Q: What does r²SCAN+U give for BaMg₆Al₆Ti₂O₂₀ (R3̄)?
A: The ΔEf is -3.24 eV per atom.

Q: What does r2SCAN give for Ag₇CuMnGa₇O₈S₈ (P1)?
A: The calculated bandgap energy is 0.25 eV.

Task: estimate the r2SCAN result for FeNi₂Te (Cmcm).
Answer: bulk modulus K 79 GPa

Q: What does HSE06 give for CsSrCaLaMg8Al8N16 (I-4)?
A: The calculated bandgap energy is 3.53 eV.

In the lab, Ge3N4 (phase not stated) shows a density of 5.25 g/cm³ (300 K).
Q: What does r2SCAN give for beta-Ge₃N₄ (P6₃/m)?
A: The mass density is 5.23 g cm⁻³, the formation energy with respect to competing phases is -129 meV per atom and the atomization energy per atom is 4.52 eV per atom.

Task: estimate the PBEsol result for the V₂ZnN (011) surface (Cmcm).
Answer: work function 4.17 eV

Q: What does r2SCAN give for SrPdF₆ (R3̄)?
A: The mass density is 4.22 g cm⁻³, the formation energy with respect to competing phases is 38 meV per atom and the atomization energy per atom is 3.92 eV per atom.

Task: estimate the PBEsol result for the Y₂Ni₂S (011̄8) surface (R3̄m).
Answer: surface formation energy 1.27 J/m2

Task: estimate the r2SCAN result for Ga₃BAs₄ (I4̄2m).
Answer: r2SCAN electronic dielectric constant 11.61

Task: estimate the r2SCAN result for K₂InCr₂HfSe₈ (C2).
Answer: ΔEf -1.11 eV per atom

Q: What does r²SCAN+rVV10 give for ordered GeSe₁.₅S₀.₅ (I2₁2₁2₁)?
A: The ΔEf is -0.30 eV per atom.

Task: estimate the TASK result for zircon-type ScPO₄ (I4₁/amd).
Answer: excess of the minimum direct energy gap over Eg (DFT, TASK functional) 0.19 eV

Task: estimate the r²SCAN+rVV10 result for Li₂Sb(AsF₆)F₆ (R3̄).
Answer: magnetic moment 0.00 μB per atom

Task: estimate the r2SCAN result for Tl2NbV5O16 (P21/m) (metal: Na).
Answer: reduction potential vs. Na 3.01 V and Na capacity of the first reduction step 32 mAh/g

Q: What does r2SCAN give for Hf3NbC3N (Pm-3m)?
A: The bulk modulus K is 273 GPa.

Task: estimate the r2SCAN result for BaLa₂AlO₄N (I4/mcm).
Answer: ΔEf -2.94 eV per atom

Task: estimate the r2SCAN result for Nb₂S (P4/nmm).
Answer: mass density 6.83 g cm⁻³, formation energy with respect to competing phases 28 meV per atom, atomization energy per atom 6.04 eV per atom and DOS at EF 0.70 per eV per atom

Task: estimate the r²SCAN+U result for La17GdCu6O36 (Cm).
Answer: ΔEf -3.02 eV per atom

Task: estimate the r2SCAN result for RbSc₃Hf₂N₆ (P3̄m1).
Answer: modulus of elasticity in shear 109 GPa and E 270 GPa

Q: What does r2SCAN give for Nb4O9(O2) (P1)?
A: The bulk modulus K is 79 GPa.

Q: What does r²SCAN+rVV10 give for CsKAgSeCl (Cmc2₁)?
A: The mass density is 4.09 g cm⁻³, the formation energy with respect to competing phases is 35 meV per atom and the atomization energy per atom is 3.15 eV per atom.

Task: estimate the r2SCAN result for YSc₄SbAs₄ (I4/m).
Answer: modulus of elasticity in shear 53 GPa and E 132 GPa

Q: What does r²SCAN+U give for PdWO4 (P-1)?
A: The ΔEf is -1.58 eV per atom.

Q: What does r²SCANh give for ordered Ga₁.₈₇₅Al₀.₁₂₅Sn₀.₈₇₅Si₀.₁₂₅O₅ (Pm)?
A: The average volume per atom is 11.6 Å³/atom.